Calculated properties

surface-hydroxylated anatase TiO2(001) (4.7 OH_t/nm²), Ti atom (in C8H19O3Ti; bonded to 3 O, and to 2 O of the surface) of the adsorbed product of the step O-Ti(OtBu)3* + H2O → O-Ti(OH)(OtBu)2* + tBuOH (earlier: Ti(OtBu)4 binds at O-H and loses OtBu as tBuOH), 0.78 nm⁻² coverage by r2SCAN ΔSCF on r2SCAN+rVV10 geometries (remark: its lab check passed, but had no case like this; the real surface's full reconstruction is left out; its calibration, in a metal, may not carry over; the product may have lower forms; less sure for a transition metal in a compound) => Ti 2p3/2 core-level binding energy (CLBE, from the surface's pre-adsorption vacuum level, aligned to one measured peak) 462.91 eV
amorphous GaZnO_x (Ga/Zn = 5/1), Ga atom (bonded to 4 O; 3.46 Å from the defect) at an O vacancy (charge +2; the missing O was bonded to 2 Ga and 1 Zn; nearest metals Ga at 2.1 Å, Ga at 2.5 Å, Zn at 2.6 Å, Ga at 2.9 Å and Ga at 3.3 Å) by LAK on r2SCAN geometries (remark: such values missed their lab check; a learned potential made the glass; includes a lasting rearrangement of the glass) => quadrupole interaction constant C_Q of the ⁷¹Ga nucleus -7.5 MHz
cubic RuSi in Pm-3m, no. 221, vacancy-mediated migration of Cu, Ru-site substitutional–vacancy pair, vacancy also on the Ru site by PBEsol on r2SCAN geometries (remark: not checked against measurements) => solute–vacancy binding energy (positive = attractive) 0.09 eV
hydroxylated α-cristobalite SiO2(101) with 4.9 single silanols per nm², reaction O-Ni(iPr-amd)* + H2 → O-NiH* + HiPr-amd (co-reactant's ligand exchange; following O-H* + Ni(iPr-amd)2 → O-Ni(iPr-amd)* + HiPr-amd; the grafted Ni is bonded to one O and one OH of the surface; iPr-amd = N,N'-diisopropylacetamidinato), slab model with a 1.63 nm² lateral cell by r2SCAN+rVV10 (remark: the reference surface isn't in its lowest form; the reference surface relaxed to a lower form; the saddle may be that of another motion; the surface has already gained unpaired spins) => zero-point vibrational contribution to the activation energy out of the adsorbed precursor state 0.09 eV
a free-standing (001) film of 6 cation layers cut from polar orthorhombic (Pca21) HfO2, polar axis c, 1×2 cell, with 2 × (OH⁻ added on the positive face and H⁺ added on the negative face), doped with 1 Nb for Hf and 1 N for O per 52 Å² cell, dopants in the outermost cation layer at the polarization's negative face by r2SCAN on r2SCAN+rVV10 geometries (remark: not checked against measurements; sensitive to the arrangement of H) => vacuum-level offset of the doped film minus that of the undoped film (positively polarized surface relative to negatively polarized surface) -1.11 eV
4H-SiC in P6_3mc, no. 186, Sc_Si-C_i pair, at the k site of the Si sublattice, magnetization 1 μB (charge state 0) and 0 μB (charge state -1), metastable geometry in charge state -1 by DD-r2SCAN => (0/-) acceptor level above the valence band 2.21 eV, (0/-) acceptor level below the conduction band 1.29 eV
hexagonal HfB2 in P6/mmm, no. 191, one extra Ti atom, B-site kick-out, with the displaced B kept in the cell by r²SCAN => μ(Ti) 0 Bohr magnetons, relaxation volume ΔV_rel 29.8 Å^3, nearest Ti–B separation 1.99 angstrom
Al(N(CH3)2)2(Me-amd) adsorbed on Al-terminated NiAl(100), Me-amd: N,N'-dimethylacetamidinate by detailed balance with unit sticking on rev-vdW-DF2 (remark: this method missed its lab check on binding energies) => log10 k_des (s⁻¹) at 200 °C -19.2, log10 k_des (s⁻¹) at 300 °C -11.8, log10 k_des (s⁻¹) at 400 °C -6.6
GaN, Li_Ga-O_N pair, charge -1, atom: Li with 3 N at 2.00 to 2.01 Å and 1 O at 2.12 Å, part of the defect by r2SCAN ΔSCF (remark: such values missed their lab check, which had only other elements) => Li 1s core-level binding energy shift relative to substitutional Li on the Ga site in charge state -2 0.93 eV, initial-state term of ΔEB(Li 1s) (reference: Li on the Ga site, defect charge -2) 0.83 eV, final-state contribution to the Li 1s core-level shift relative to Li on the Ga site in charge state -2 0.10 eV
decomposition of chemisorbed or physisorbed CH3CHNHCH3 to surface-bound CH3CNHCH3 and H on Co/Si-terminated CoSi2(110) by rev-vdW-DF2 (remark: not checked against measurements) => reaction energy at infinite separation of the adsorbed species 0.57 eV
amorphous InZnO_x (In/Zn = 1/2), Zn atom (bonded to 4 O at 1.95 to 2.03 Å) (the lower in coupling of 2 such), melt-quench model no. 6, without defects by r2SCAN with semicore states (remark: such values missed their lab check; a learned potential made the glass; the sign means little, as η is near 1) => ⁶⁷Zn NQCC (C_Q) -14.2 MHz
amorphous In-Ga-Zn oxide (In:Ga:Zn = 10:1:1), In atom (bonded to 5 O at 2.09 to 2.35 Å), defect-free, quenched sample 5 by r2SCAN with semicore states (remark: such values missed their lab check, which had only other elements; a learned potential made the glass) => C_Q (e²qQ/h) of ¹¹⁵In -277 MHz
ordered Hf0.5Zr0.5O2 in Pc, no. 7, Al_Zr-Y_Hf pair, polar orthorhombic phase, Hf and Zr in alternate (001) planes, charge -2, atom: Y with 7 O at 2.14 to 2.41 Å, part of the defect by HSE06 ΔSCF on r2SCAN geometries (remark: such values missed their lab check, which had only other elements) => Y 3d core-level binding energy shift relative to substitutional Y on the Hf site in charge state -1 -0.03 eV
amorphous sp²-bonded BN, reaction B-N + HBr → B-Br + H-N of one molecule with one B-N bond, at one 1.46 Å bond picked as typical, with the attacked B bonded to 3 N, and the leaving N to 3 B at angles of 121° and 129° to the bond, in the product by r2SCAN+rVV10 (remark: the glass is a bond-switching model; the molecule splits at another bond first; the attacked bond doesn't fully break) => B–N distance for the scissile bond (attacked to departing atom) 1.67 angstrom, distance from the molecule-derived Br to the attacked B site 2.02 angstrom, distance between the Br of the molecule and the transferred H 3.68 angstrom, distance between the leaving-group nitrogen and the transferring hydrogen 1.03 angstrom
the reaction H2* + Cl* → HCl* + H* on Al/Ir-terminated IrAl(110) precovered with 7.8 Cl per nm², 1.02 nm² cell by harmonic transition-state theory on rev-vdW-DF2 (remark: this method missed its lab check on clean surfaces' barriers; the layer rearranges into a higher form than its reference, and a lower one may exist) => log10 of the site-normalized forward rate constant in s⁻¹ at unit coverages, 200 °C -0.9, log10 of the site-normalized forward rate constant in s⁻¹ at unit coverages, 300 °C 0.8, log10 of the site-normalized forward rate constant in s⁻¹ at unit coverages, 400 °C 1.9, log₁₀(k_−1/s⁻¹), reverse step, per site with θ = 1 for each reacting adsorbate, T = 300 °C -1.8
polar orthorhombic (Pca21) Hf0.75Zr0.25O2 with Si on 3.12% of the cation sites, stress-free, one quasi-random Hf23Zr8SiO64 cell, uniform polarization reversal with oxygen crossing the cation planes, through Pbcm by HSE06 on r2SCAN+rVV10 geometries (remark: not checked against measurements) => energy barrier to polarisation reversal, ΔEb 199.9 meV per formula unit
aminated m-HfO2(001) bearing 3.8 μ-NH2 and 3.8 μ-OH per nm², recoil ejection of Hf from the surface, Hf kicked along the outward surface normal, bonded by 5 Hf-O and 1 Hf-N bonds, 2.15 Å beneath the topmost atom, 1.06 nm² supercell, T = 0 K by PBEsol on r2SCAN geometries (remark: not checked against measurements) => rigid dissociation energy for loss of neutral Hf (no atoms relaxed) 23.75 eV
aqueous-phase [Mn(HNO3)(OH)(H2O)4]2+, octahedral, quintet, ligand bound by 1 O, protonated at O; ligand, in any protonation state: nitrate by ωB97M-V/SMD//B3LYP-D4 with no outer waters => Mn charge in Knizia's intrinsic atomic orbital scheme 1.74 e, intrinsic atomic orbital (IAO) charge of the HNO3 ligand -0.09 e, mean IAO charge of the aqua ligands 0.18 e, IAO charge on the hydroxide ligand -0.36 e, partial charge on the most positive H atom from intrinsic atomic orbital analysis 0.461 e, unpaired spin population on the Mn atom 3.89
reaction Ti(N(CH3)2)4(g) + SiH4(g) → TiSi(s) + 4 CH3NCH2(g) + 4 H2(g) by ωB97M(2) with measured sublimation enthalpies and rev-vdW-DF2's formation energy of the solid (remark: the same calculation in ωB97M-V missed its lab check) => 298 K reaction enthalpy 4.04 eV
Ca,W-codoped polar orthorhombic Hf0.5Zr0.5O2 (Pca2₁) with 3.12% Ca and 3.12% W on the cation sites, at zero stress, single quasirandom Hf15Zr15CaWO64 supercell without domain walls, tensor axes: 1 long axis, 3 along P (P = 0 in fluorite) by PBEsol (remark: not checked against measurements) => elastic stiffness constant C11 348 GPa, elastic stiffness constant C22 373 GPa, elastic stiffness constant C33 360 GPa, elastic stiffness constant C23 124 GPa, elastic stiffness constant C13 105 GPa, elastic stiffness constant C12 137 GPa
the reaction CH3C(C)C(C)CH2* → CH2C(C)C(C)CH2* + H* on Al/Ru-terminated RuAl(110) by harmonic transition-state theory on optB88-vdW//rev-vdW-DF2 (remark: the same calculation in rev-vdW-DF2 missed its lab check on barriers) => log10 kf(200 °C) in s⁻¹ 5.7, log10 kf(300 °C) in s⁻¹ 6.9, log10 kf(400 °C) in s⁻¹ 7.7, log₁₀(k_−1/s⁻¹), reverse step, per site with θ = 1 for each reacting adsorbate, T = 300 °C 5.6
cubic GaSb in F-43m, no. 216, Te substituting for Sb at the Sb core of a 90° Shockley partial, Burgers vector 1/6⟨112⟩, line along ⟨110⟩, glide plane (111), core structure: glide set, with the double-period reconstruction, one defect per 17.3 Å of line by r²SCAN (remark: this method missed its lab check in Si; includes the potential of a charged line, which depends on the cell) => binding energy to the dislocation (positive = attractive) for a mid-gap Fermi level, charge state -1 at the core and +1 in the bulk 0.63 eV
entrance-channel complex of the gas-phase Ga(C2H5)2(OH) + H2O → Ga(C2H5)(OH)2 + C2H6 protolysis, singlet spin state by ωB97X-D3(BJ) => length of the Ga–C bond that is cleaved in the reaction 1.97 angstrom, Ga–C Mayer BO (bond cleaved in the reaction) 1.00, length of the H–O bond that is cleaved in the reaction 0.97 angstrom, H–O Mayer BO (bond cleaved in the reaction) 0.96, distance between the Ga and O atoms that become bonded in the reaction 2.21 angstrom, Mayer bond order of the Ga–O bond formed in the reaction 0.34
amorphous mixed oxide of indium, gallium and zinc in the atomic proportions 2:1:2, Zn atom (bonded to 4 O and 1 H; to 4 O without the defect; 2.05 Å from the defect) at interstitial H (charge -1; as H on metal; nearest metals Zn at 1.7 Å, Ga at 2.0 Å, Zn at 2.0 Å, Ga at 3.1 Å and Zn at 3.2 Å) by r²SCAN (remark: such values missed their lab check; a learned potential made the glass; usually not the lowest form at this charge) => ⁶⁷Zn NQCC (C_Q) 18.8 MHz, quadrupole asymmetry parameter η 0.36
corundum (Al2O3), Ge_Al-Y_Al pair, charge -1, atom: Y with 9 O at 2.05 to 3.07 Å, part of the defect by PBEsol ΔSCF on r2SCAN geometries (remark: such values missed their lab check, which had only other elements) => Y 3d core-level binding energy shift relative to substitutional Y on the Al site in charge state 0 -0.43 eV
Ti-for-Si substitution in the near-interface region of SiO2 on polar-oriented 4H-SiC, 1.3 Å into the amorphous SiO2 from interface 2, the C face, (000-1), of 4H-SiC against SiO2, at a site bonded to 1 C + 3 O by TASK (remark: one site in one model; one charge is only metastable; the same calculation in HSE06 missed its lab check) => position of the 0/-1 charge transition level relative to the valence-band maximum of 4H-SiC 3.33 eV
cubic GaP in F-43m, no. 216, primary knock-on gallium atom, 4-fold coordinated by P, 144 atoms in the cell, 0 K, knock-on direction ≈3° from [110] and 38° from an outward bond vector, Ga atom 3.9 Å ahead and 0.2 Å off that line by r2SCAN molecular dynamics (remark: not checked against measurements; from the kinematics of one head-on collision with a free atom) => threshold Xe ion energy for any lasting displacement damage 15.1 eV, threshold electron energy for any lasting knock-on damage 329 keV
gaseous CdH2, name: cadmium dihydride by G0W0@ωB97X-D3(BJ)//ωB97X-D3(BJ) (remark: not checked against measurements) => binding energy of the occupied level numbered 2 from the HOMO, degenerate sets counted once 11.8 eV, binding energy of the occupied level numbered 3 from the HOMO, degenerate sets counted once 18.2 eV, binding energy of the occupied level numbered 4 from the HOMO, degenerate sets counted once 18.6 eV
individual iron adatom on the surface of monolayer 1T-ZrS2 by PBEsol (remark: the same calculation in r2SCAN+rVV10 missed its lab check on metal adatoms) => adatom adsorption energy, E_ads = E(slab+atom) − E(slab) − E(atom) -5.012 eV
Ti(CH3)2Cp2 adsorbed on Si/Ti-terminated C54-TiSi2(131) (axes a < b < c) by detailed balance with unit sticking on r2SCAN+rVV10//rev-vdW-DF2 (remark: the same calculation in rev-vdW-DF2 missed its lab check on binding energies) => log10 k_des (s⁻¹) at 200 °C -2.7, log10 k_des (s⁻¹) at 300 °C 0.9, log10 k_des (s⁻¹) at 400 °C 3.4
amorphous mixed oxide of indium, gallium and zinc in the atomic proportions 5:1:3, Zn atom (bonded to 5 O at 2.01 to 2.23 Å), melt-quench model no. 5, without defects by r2SCAN with semicore states (remark: such values missed their lab check; a learned potential made the glass) => ⁶⁷Zn NQCC (C_Q) 9.0 MHz
β-Si3N4(0001) with 6.0 NH2 and 6.0 NH per nm², reaction N-H* + Ta(NtBu)(NEt2)3 → N-Ta(NHtBu)(NEt2)3* (addition across a double bond), 1.50 nm² cell by rev-vdW-DF2//r2SCAN+rVV10 (remark: not checked against measurements) => adsorption energy E_ads of the reactant (negative = exothermic) -0.87 eV, E_rxn of the product vs. separated reactants 0.54 eV, reaction energy referenced to the separated reactants, for the most favorable site found -0.27 eV